Calculated properties

We ran r2SCAN on orthorhombic Zn2MnO3 in #26 and found that its volumetric mass density is 5.30 g/cm³, its energy above the convex hull of competing phases is 17 meV per atom and its crystal binding energy relative to isolated atoms is 4.16 eV/atom.